Simulation summary

formula & system & theory & remark & result \\
\hline
H-transfer step from adsorbed CH2CH(O)CHCH to the Ir(111) surface, CH2CH(O)CHCH* → CH2CH(O)CHC* + H* & - & rev-vdW-DF2 & this method missed its lab check & Ea from the adsorbed reactant 0.15 eV \\
Mo(NH2)I* dissociation to Mo(NH)I* and H* on the Mo/N termination of β-Mo2N(001) & - & rev-vdW-DF2 & this method missed its lab check; the program warned about an electronic state & Ea from the adsorbed reactant 1.19 eV \\
H-transfer step from adsorbed CH3CHCH2 to the Mo(110) surface, CH3CHCH2* → CH3CCH2* + H* & - & rev-vdW-DF2 & this method missed its lab check & Ea from the adsorbed reactant 0.41 eV; transition-state level on the energy profile, with the gas-phase reactant as zero -1.32 eV \\
the reaction acac* → CH3C(O)CHC(CH2)O* + H* on Co(0001) & acac: acetylacetonate & rev-vdW-DF2 & this method missed its lab check & Ea from the adsorbed reactant 0.85 eV \\
*CH3CCHC → *CH2CCHC + *H on the Al/Ir-terminated IrAl(110) facet & - & r2SCAN+rVV10//rev-vdW-DF2 & the same calculation in rev-vdW-DF2 missed its lab check & Ea from the adsorbed reactant 0.62 eV \\
H-transfer step from adsorbed CH2CHO to the Cu(111) surface, CH2CHO* → CHCHO* + H* & - & rev-vdW-DF2 & this method missed its lab check & Ea from the adsorbed reactant 1.11 eV \\
the reaction SiH3CH3* → SiH2CH3* + H* on Si-terminated MnP-type RhSi(011) (axes b < a < c) & - & rev-vdW-DF2 & this method missed its lab check & Ea from the adsorbed reactant 0.05 eV; transition-state level on the energy profile, with the gas-phase reactant as zero -0.44 eV \\
Ni(CH3N(CH2)CH2CH2N(CH3)CH3)* → Ni* + CH3N(CH2)CH2CH2N(CH3)CH3* on Ni/Si-terminated NiSi(111) & - & optB88-vdW//rev-vdW-DF2 & the same calculation in rev-vdW-DF2 missed its lab check; the surface itself rearranges & Ea from the adsorbed reactant 0.83 eV \\
splitting of adsorbed SiI3N(C(CH3)(NCH3))(CH3) into surface-bound SiI3 and N,N'-dimethylacetamidinate fragments on the NiSi2(111) face terminated by silicon & Me-amd: N,N'-dimethylacetamidinate & rev-vdW-DF2 & this method missed its lab check; a lower, chelated state may have been missed; only an estimate, as no saddle converged & Ea from the adsorbed reactant 0.01 eV \\
reaction RuO(EtCp)* → RuO* + (EtCp)* on Ru(0001) & - & r2SCAN+rVV10//rev-vdW-DF2 & the same calculation in rev-vdW-DF2 missed its lab check; DFT didn't follow the whole path & Ea from the adsorbed reactant 1.14 eV \\
H-transfer step from adsorbed NH2N to the Rh(211) surface, NH2N* → NHN* + H* & - & RPBE//rev-vdW-DF2 & - & Ea from the adsorbed reactant 0.68 eV \\
decomposition of surface-bound CH3NH2 to surface-bound CH3 and NH2 on silicon-terminated tetragonal MoSi2(112) & - & RPBE//rev-vdW-DF2 & - & Ea from the adsorbed reactant 1.73 eV; transition-state level on the energy profile, with the gas-phase reactant as zero 1.00 eV \\
the reaction WOF* → WF* + O* on W(110) & - & rev-vdW-DF2 & this method missed its lab check & Ea from the adsorbed reactant 0.86 eV \\
surface decomposition of CF2CCHC(CF2)OH* to CF2CCHC(CF2)O* + H* on the Al termination of θ-CuAl2(001) & - & r2SCAN+rVV10//rev-vdW-DF2 & the same calculation in rev-vdW-DF2 missed its lab check & Ea from the adsorbed reactant 0.83 eV; transition-state level on the energy profile, with the gas-phase reactant as zero -2.57 eV \\
the reaction CNH2* → CNH* + H* on Si-terminated Mo3Si(110) & - & rev-vdW-DF2 & this method missed its lab check & Ea from the adsorbed reactant 1.12 eV \\
*Ru(C2H5)F4 → *RuF4 + *C2H5 on the Al-terminated (100) facet of RuAl & - & RPBE//rev-vdW-DF2 & only an estimate, as no saddle converged & Ea from the adsorbed reactant 1.75 eV \\
the reaction NiCl2* → NiCl* + Cl* on Ni-terminated δ-Ni2Si(100) (axes b < a < c) & - & optB88-vdW//rev-vdW-DF2 & the same calculation in rev-vdW-DF2 missed its lab check & Ea from the adsorbed reactant 0.24 eV; transition-state level on the energy profile, with the gas-phase reactant as zero -3.55 eV \\
dissociation of adsorbed SiCl2F2 into adsorbed SiClF2 and adsorbed Cl on the Si-terminated (021) surface of C49-TiSi2 (indexed with a < c < b) & - & RPBE//rev-vdW-DF2 & the saddle is mainly another motion than the bond's breaking; the reactant is unbound in this method, so this means little & Ea from the adsorbed reactant 0.84 eV \\
Ir(CO)3* → Ir(CO)2* + CO* reaction on silicon-terminated IrSi(011) (axes b < a < c) & - & RPBE//rev-vdW-DF2 & - & Ea from the adsorbed reactant 0.50 eV \\
reaction Pt(CH3)(Cp)* → Pt(Cp)* + CH3* on Si-terminated PtSi(011) (axes b < a < c) & - & r2SCAN+rVV10//rev-vdW-DF2 & the same calculation in rev-vdW-DF2 missed its lab check; the surface itself rearranges; the saddle is mainly another motion than the bond's breaking & Ea from the adsorbed reactant 0.39 eV \\
CH3CH2CH2C* ⟶ CH3CH2CHC* + H* at the Al-terminated (110) facet of γ-phase TiAl & - & RPBE//rev-vdW-DF2 & - & Ea from the adsorbed reactant 1.10 eV \\
the reaction CH2OH* → CH2* + OH* on N/Ti-terminated TiN(100) & - & optB88-vdW//rev-vdW-DF2 & the same calculation in rev-vdW-DF2 missed its lab check & Ea from the adsorbed reactant 0.71 eV \\
*Hf(NH2)I → *Hf(NH)I + *H on the Hf/N-terminated HfN(100) facet & - & r2SCAN+rVV10//rev-vdW-DF2 & the same calculation in rev-vdW-DF2 missed its lab check; the program warned about an electronic state; the barrier may be too low, as DFT didn't follow the whole path & Ea from the adsorbed reactant 0.80 eV \\
RuF4(a) → RuF3(a) + F(a) on the (110) face of CsCl-prototype RuSi terminated by both Ru and Si & - & r2SCAN+rVV10//rev-vdW-DF2 & the same calculation in rev-vdW-DF2 missed its lab check; the barrier may be too low, as DFT didn't follow the whole path; the barrier may be far too high, as the path may not begin at the reactant's lowest pose & Ea from the adsorbed reactant 0.40 eV \\
the reaction Al(CH3CH(CH2)CH3)2(Cp)* → Al(CH3CH(CH2)CH3)(Cp)* + CH3CH(CH2)CH3* on Al/Co-terminated CoAl(110) & - & rev-vdW-DF2 & this method missed its lab check & Ea from the adsorbed reactant 0.36 eV; transition-state level on the energy profile, with the gas-phase reactant as zero -2.64 eV \\
splitting of chemisorbed SiBrCl into adsorbed SiBr and a chlorine adatom on Si-terminated WSi2(112) with the tetragonal structure & - & r2SCAN+rVV10//rev-vdW-DF2 & the same calculation in rev-vdW-DF2 missed its lab check & Ea from the adsorbed reactant 0.35 eV \\
scission of surface-bound Al(CH3)2ClF into surface-bound Al(CH3)ClF and CH3 on the Al/Rh termination of RhAl(110) & - & optB88-vdW//rev-vdW-DF2 & the same calculation in rev-vdW-DF2 missed its lab check; an earlier saddle may be higher & Ea from the adsorbed reactant 0.32 eV \\
reaction Ta((CH3)3CN)(NH)* → Ta((CH3)3CNH)N* on N-terminated ε-TaN(10-11) & - & rev-vdW-DF2 & this method missed its lab check & Ea from the adsorbed reactant 1.91 eV \\
cleavage of hydrogen from surface-bound N(CH3)2, with CH3NCH2 and H both staying adsorbed, on TaSi2(10-12) terminated by silicon & - & optB88-vdW//rev-vdW-DF2 & the same calculation in rev-vdW-DF2 missed its lab check & Ea from the adsorbed reactant 1.57 eV \\
reaction Al(C2H5)(acac)* → Al(acac)* + C2H5* on Al/Ni-terminated NiAl(110) & acac: acetylacetonate & r2SCAN+rVV10//rev-vdW-DF2 & the same calculation in rev-vdW-DF2 missed its lab check & Ea from the adsorbed reactant 0.82 eV \\
H-transfer step from adsorbed SiH2CH3 to the Ni(111) surface, SiH2CH3* → SiHCH3* + H* & - & rev-vdW-DF2 & this method missed its lab check & Ea from the adsorbed reactant 0.01 eV \\
cleavage of chlorine from surface-bound AlCl2, with AlCl and Cl both staying adsorbed, on Al3Ta(110) terminated by aluminum & - & optB88-vdW//rev-vdW-DF2 & the same calculation in rev-vdW-DF2 missed its lab check & Ea from the adsorbed reactant 0.49 eV \\